First-principles data

At the rev-vdW-DF2 level, solid Ir2(C14H18)(CO)4 (C14H18 has SMILES CC1=C(C)C2=C(C)C(C)=C(C)C2=C1C) (molecular crystal, SG P21/c, 4 f.u./primitive cell) (remark: this method missed its lab check on differences between like compounds; this functional's sublimation energies depend on the pseudopotentials) shows an E_sub (no ZPE or thermal corrections) of 128.8 kJ/mol, an estimated sublimation enthalpy ΔH_sub at 298 K (static ΔE_sub − 2RT) of 123.9 kJ/mol, a negative of the intermolecular contribution to the lattice energy (−U_inter) of 131.9 kJ/mol and a monomer relaxation energy E(optimized) − E(crystal geometry) of -3.1 kJ/mol. At the B2GP-PLYP-D3(BJ)//ωB97X-D3(BJ) level, the gas-phase dissociative electron attachment e⁻ + C2HF → C2F⁻ + H (parent molecule: fluoroacetylene) (remark: not checked against measurements) shows a 0 K thermochemical limit for the reaction of 2.53 eV. According to harmonic transition-state theory on RPBE//rev-vdW-DF2, the reaction (CH3)3CNH2* → CH3C(CH2)(CH3)NH2* + H* on Mo(110) precovered with 3.6 PF3 per nm² (1.12 nm² cell) (remark: may be too fast, as any rise to the separated fragments isn't counted) has a 200 °C forward rate constant, log10(k/s⁻¹) of 5.4, a 300 °C forward rate constant, log10(k/s⁻¹) of 6.7 and a 400 °C forward rate constant, log10(k/s⁻¹) of 7.6. At the r²SCAN level, the point defect Co_Ga in GaInO4Zn (P2/m) (chemically ordered cations, lowest-energy relaxed structure in each charge state) (remark: the supercell may bias an open shell's anisotropy; not checked against measurements) shows a change in formation energy per unit tensile biaxial strain in the (001) plane for charge state -1 with the Fermi level at the valence band maximum of -87 meV/% and a strain derivative of the defect formation energy under uniaxial tension along [100], charge state -1, Fermi level at the VBM of -8 meV/%. At the transition-state theory on optB88-vdW//r²SCAN+rVV10 level, the reaction Ru(tmm)(CO)3 → Ru(tmm)(CO)2* + CO (Ru(tmm)(CO)3 = tricarbonyl(trimethylenemethane)ruthenium) at a full inhibitor layer of methanesulfonic acid (bound by MeSO3H + NH2* → CH3SO3* + NH3; 3.4 per nm²), less one molecule per cell, on amorphous Si3N4 surface with 4.3 NH2 nm⁻² and 4.3 NH nm⁻² (surface cell area 1.16 nm², p = 10 Pa) (remark: not checked against measurements; an unconfirmed saddle; its edge-sharing tetrahedra may be unusually reactive; one patch of a glass that a learned potential made; the slab has a lower form; with estimated vibrations) shows a log10 of the rate constant from the adsorbed state in s⁻¹ at 250 °C of -4.3. At the HSE06-D3(BJ)//r²SCAN+rVV10 with a ωB97M-V cluster correction level, the reaction Si2H6(g) → SiH3* + SiH3* (dissociative adsorption; SiH3 goes to the Si atom and SiH3 to the Sn atom) at the two atoms of one dimer (bare Si and bare Sn) on 2×1-reconstructed Si(001), otherwise H-terminated (surface supercell of 2.36 nm²) (remark: r2SCAN+rVV10 missed its lab check on barriers; one fragment hasn't reached its own site) shows an activation energy from the adsorbed state of 0.42 eV, a ΔE‡ measured from the infinitely separated reactants of -0.21 eV and an overall barrier height, largest energy difference between any state and a later, higher one of 0.42 eV. At the transition-state theory on ωB97M(2)//PBE0-D3(BJ) level, the gas-phase reaction MoO(OtBu)4 → MoO(OH)(OtBu)3 + Me2C=CH2 (remark: not checked against measurements) shows a log10 of the HPL rate constant k∞ in s⁻¹ at 200 °C of -7.0, a log10 of the HPL rate constant k∞ in s⁻¹ at 300 °C of -3.3 and a log10 of the HPL rate constant k∞ in s⁻¹ at 400 °C of -0.7. At the scalar-relativistic CCSD(T) level, an isolated system of one neutral germanium atom and one neutral zirconium atom (lowest state found, impact parameter b = 0, vs. E_cm) (remark: not checked against measurements; less sure, as one determinant describes the pair poorly) shows a minimum internuclear distance at a collision energy of 30 eV of 1.378 Å. According to HSE06-D3//r²SCAN+rVV10, InCl3 adsorbed on α-cristobalite SiO2(101) with 4.9 single silanols per nm² (coverage 0.61 per nm², intact) (remark: the same calculation in r2SCAN+rVV10 missed its lab check; counts from the monomer, though the vapour can be largely dimers) has an energy of adsorption, negative when adsorption is favorable of -1.36 eV. At the RPBE ΔSCF on r²SCAN+rVV10 geometries level, a surface Co atom (bonded to 7 Si, and to B of the adsorbate; 0.5 Å below the adsorbate-free surface's top heavy atom) beside reacted BCl3 (split into BCl2 (on Co and Si) and Cl (on Co and Si)) on adsorbate-free CoSi2(111) cut to expose an intact Si-Co-Si sandwich layer (0.91 nm⁻² coverage) (remark: its lab check passed, but had no case like this; other products may be lower) shows a Co 2p3/2 binding energy shift relative to the substrate peak of 0.27 eV. According to rev-vdW-DF2, Al(acac)I adsorbed on Al/Sc-terminated Al3Sc(111) (acac: acetylacetonate) (remark: some starts fell apart, so it may be short-lived) has a shortest aluminum-aluminum bond from adsorbate to surface of 2.58 Å, a smallest bond length between Al of the adsorbate and Sc of the surface of 3.08 Å, a smallest bond length between O of the adsorbate and Al of the surface of 1.85 Å, a smallest bond length between O of the adsorbate and Sc of the surface of 2.13 Å, a smallest bond length between I of the adsorbate and Sc of the surface of 3.22 Å and an internal Al-C bond length of the adsorbate of 2.08 Å. At the r²SCAN level, an O atom (bonded to 4 In; 3.26 Å from the defect) at an O vacancy (charge +2; the missing O was bonded to 4 In; nearest metals In at 2.1 Å, In at 2.2 Å, In at 2.3 Å, In at 2.3 Å and In at 3.4 Å) in indium zinc oxide (amorphous, 5 In per 1 Zn) (remark: such values missed their lab check; a learned potential made the glass; includes a lasting rearrangement of the glass) shows a ¹⁷O quadrupolar coupling constant C_Q of 1.80 MHz and an asymmetry parameter of the nuclear quadrupole interaction of 0.67. At the r²SCAN+rVV10 level, a surface O atom (bonded to Ru, and to 2 Si of the adsorbate; 1.0 Å above the adsorbate-free surface's top heavy atom) beside reacted trisilylamine (split into H4NSi3 (on O and Ru) and 5 × H (on Ru)) on Ru(0001), with a quarter layer of O in hcp hollows (2×2) (coverage 0.99 per nm²) (remark: other products may be lower) shows a d(O–Ru) of 2.23 Å and a d(O–Si_ads) of 1.72 Å. According to r²SCAN on r²SCAN+rVV10 geometries, a free-standing (110) film of 6 cation layers cut from tetragonal (P42/nmc) HfO2 (indexed on a 3.6 × 3.6 × 5.2 Å cell, with 4 H2O taken up on each face per 26 Å² cell) (remark: the same calculation in r2SCAN+rVV10 missed its lab check) has a surface energy γ (mean of both faces, relative to the crystal and free H2O at 0 K) of -1.09 J m-2. According to GGA-PBEsol, Hf-doped anatase TiO2 (3 Hf replacing Ti per 8 f.u.) (1 SQS cell, stress = 0) (remark: the same calculation in r2SCAN+rVV10 missed its lab check; these methods wrongly put other TiO2 phases below rutile) has a relative energy (rutile = 0) of -62.3 meV per formula unit. At the rev-vdW-DF2 level, an extra Ti atom on the Se side of free-standing Janus monolayer MoSSe in the 2H phase (remark: the same atoms are lower as another defect; not checked against measurements) shows a formation energy of the neutral defect relative to hcp Ti of 3.31 eV. At the r²SCAN with semicore states level, a Ga atom (bonded to 5 O at 1.86 to 2.01 Å) in indium gallium oxide (amorphous, 1 In per 1 Ga) (quenched, defect-free, sample ID 2) (remark: such values missed their lab check; a learned potential made the glass) shows a ⁷¹Ga QCC (C_Q) of 9.7 MHz. According to rev-vdW-DF2, the reaction 5/2 TiAl(s) + TiF4(g) → 7/6 Ti3Al(s) + 4/3 AlF3(s) (remark: this method missed its lab check, putting depositions too far uphill) has an electronic energy of reaction of -2.31 eV, a ΔG at 200 °C with each gas at 1 bar of -1.17 eV, a ΔG at 300 °C with each gas at 1 bar of -0.95 eV and a ΔG at 400 °C with each gas at 1 bar of -0.74 eV. According to r²SCAN, the recoil ejection of SiF from the surface of hydrogen-terminated silicon (111) surface (one H per topmost atom) after replacing 2.6 hydrogen atoms per square nanometer with fluorine (COM kick to SiF along the outward normal, 3 Si-Si bonds to slab, group's Si at depth 1.62 Å from topmost atom, A_cell = 1.15 nm², T = 0 K) has a mean length of its Si-Si bonds to the surface (before the kick) of 2.35 Å, a Si-F bond length within the group (before the kick) of 1.62 Å and a total QTAIM charge of the group prior to recoil of -0.18 e. At the r²SCAN level, tetragonal (P42/nmc) ZrO2 with Y on 12.5% of the cation sites and compensating vacancies on 3.12% of the O sites, with the dopants filling adjacent cation planes in turn, normal to the polar phase's a axis (Zr28Y4O62 periodic cell, no epitaxial constraint, relaxed lattice) (remark: the same calculation in r2SCAN+rVV10 missed its lab check; the polar phase is strongly distorted) shows an energy difference from the polar Pca2_1 phase, E − E(Pca2_1) of -34.7 meV per formula unit. According to r²SCAN+rVV10, layered hexagonal (held flat) Ga0.75Sc0.25N with compensating vacancies on 4.17% of the cation sites and compensating vacancies on 4.17% of the N sites (stress-free, one quasi-random Ga34Sc12N46 cell) has a mean Bader net atomic charge on gallium of 1.66 e, a mean Bader net atomic charge on scandium of 1.90 e and a mean Bader net atomic charge on nitrogen of -1.72 e. At the HSE level, the point defect Si_As in CuAu-ordered AlAs2Ga (P-4m2) (ordered alloy) shows a distance between Si and its nearest neighbor Al in the 0 charge state of 2.41 Å and a Si off-site displacement, q = 0 of 0.04 Å. At the ωB97M-V//r²SCAN+rVV10 level, XeF2 adsorbed on a free monolayer of MoS2, with one top S in 16 missing (coverage 0.72 per nm², reacted: split into Xe (unbound), F (on S) and F (on Mo), 2 Xe-F bonds opened) (remark: not checked against measurements; other products may be lower) shows a reactive adsorption energy relative to the gas-phase molecule (negative = exothermic) of -3.65 eV. According to r²SCAN+rVV10, pseudomorphic copper on iridium (111) (3 atomic layers) has a Φ of 4.51 eV, a d_min(first layer–Ir_sub) of 2.62 Å, a net Bader charge per atom of the first layer of 0.14 e, a top-layer spin magnetic moment per atom (Hirshfeld, absolute value) of 0.00 μB and a d-band center of the top layer relative to the Fermi level of -2.35 eV. According to rev-vdW-DF2//r²SCAN+rVV10, the etch step F2(g) → F (on a further Si) + F (on its neighbour Si), with the surface's Si-Si and Ge-Si parted (the first reaction of F2 near the Ge-Si back bond of (*Si)2(*SiH)GeH) on Si0.5Ge0.5(100) 2×1 with a single H bonded to each dimer atom (one Si at the site coordinated before the step to Si at 2.36, 2.36 and 2.39 Å and Ge at 2.41 Å, 1.22 nm² simulation cell) (remark: not checked against measurements; its electronic state is in doubt; one random arrangement of the alloy) has an energy of reaction, separated reactants to product of -5.14 eV. At the ωB97M(2)//PBE0-D3(BJ) level, the gas-phase reaction HfCl3(NMe2) → HfCl2(NMe2) + Cl (remark: not checked against measurements) shows a DH_298 (bond dissociation enthalpy) of 511.5 kJ/mol. At the HSE06 on r²SCAN+rVV10 geometries level, monoclinic Hf0.5Zr0.5O2, space group P21/c, with Gd on 3.12% and Ta on 3.12% of cation sites (cell and ions relaxed to zero stress, single Hf15Zr15GdTaO64 SQS cell) (remark: not checked against measurements) shows an energy difference from the polar Pca2_1 phase, E − E(Pca2_1) of -60.0 meV per formula unit. According to ωB97X-D3(BJ), gaseous VMe⁻ (quartet, anion of: methylvanadium) has a Hirshfeld charge on V of -0.55 e, a q_Hirshfeld(CH₃) of -0.45 e, a Hirshfeld spin population ρ_spin(V) of 2.98 and a Hirshfeld spin population on the methyl ligand of 0.02. According to ωB97M-V//ωB97X-D3(BJ), the electron-impact fragmentation of W(CO)3(NH3) gas into the anion W(CO)3⁻ and the cation NH3⁺ (remark: not checked against measurements) has a 0 K thermochemical limit for the reaction of 10.04 eV. At the optB86b-vdW on r²SCAN geometries level, vacancy-mediated migration of cobalt in NTa (P-6m2) (substitutional on the Ta site, paired with V_Ta) (remark: the same calculation in r2SCAN missed its lab check) shows an activation energy of diffusion at a fixed vacancy concentration of 2.51 eV. According to r²SCAN, a substrate-free layer, 3.04 nm thick, parallel to the (110) plane of AlNi (Pm-3m) (15-atomic-layer slab, ordered F adsorption on the top side at 8.6 × 10¹⁴ atoms/cm², conduction along [001] at 300 K, site-projected within atomic spheres) has a relative contribution of atomic layer 6 from the top (aluminum and nickel) to the ballistic conductance of 6.5 %, a relative contribution of atomic layer 7 from the top (aluminum and nickel) to the ballistic conductance of 6.6 %, a relative contribution of atomic layer 8 from the top (aluminum and nickel) to the ballistic conductance of 6.4 %, a relative contribution of atomic layer 9 from the top (aluminum and nickel) to the ballistic conductance of 6.6 %, a relative contribution of atomic layer 10 from the top (aluminum and nickel) to the ballistic conductance of 6.6 % and a relative contribution of atomic layer 11 from the top (aluminum and nickel) to the ballistic conductance of 6.4 %. According to HSE, N on C's site next to a vacancy of C in 4H-SiC (P63mc) (4H polytype, charge 0, spin 1/2, on the hexagonal site of C and the quasi-cubic site of C, about Cs symmetry, nucleus: C with 4 Si at 1.87 to 1.89 Å, 1.88 Å from the atom with the most spin, mean of 2 alike) has a smallest-magnitude principal component of the carbon-13 HFC tensor of 4.62 MHz, a ¹³C hyperfine tensor eigenvalue with the second-largest absolute value of 5.00 MHz, a principal ¹³C hyperfine coupling constant of largest magnitude of 10.9 MHz and a core spin-polarisation contribution to the ¹³C Fermi contact term of -1.62 MHz.